When a pair made of a carbon substitutional on arsenic and a missing boron atom (C_As–v_B) in c-boron arsenide (charge -1, C3v symmetry, local vibrational mode: the 4th highest of 5, in a phonon gap) is calculated with r2SCAN meta-GGA (remark: its lab check passed, but had no case like this; the ground state's spin is unsure; another spin is lower in r2SCAN), the ¹²C→¹³C isotope shift of the harmonic frequency for the defect's C atom is -10.7 cm^-1.